First-principles data

Within LDA, an atomically thin sheet of TiCoO2Br2 (+2% in-plane uniaxial strain perpendicular to the shortest lattice vector) is found to have a net magnetic moment μ of 0.49 μ_B/atom.

Pb2Co7K4 [R-3m] was studied in PBE, where its net magnetic moment μ equals 0.00 μ_B/atom.

Al5NiCo4 [P4/m] (biaxial ε∥ = -3.6%, (001) plane) was studied in PBEsol, where its net magnetic moment μ equals 0.00 μ_B/atom.

MnSrO3 [P63/mmc] (ferromagnetic order) was studied in PBE, where its net magnetic moment μ equals 0.60 μ_B/atom.

Sc2YTiO6 [R32] was studied in HSE06, where its net magnetic moment μ equals 0.10 μ_B/atom.

In experiments on Ni (Fm-3m), the saturation moment per atom is 0.62 μB (0 K). Ni [Fm-3m] was studied in PBE, where its net magnetic moment μ equals 0.63 μ_B/atom.

Within PBEsol, PtVS4 [P2/m] (6 GPa) is found to have a net magnetic moment μ of 0.19 μ_B/atom.

Within WC, ZnNi2Mn [Pmmm] (+1.5% [010]/[100] shear strain) is found to have a net magnetic moment μ of 1.08 μ_B/atom.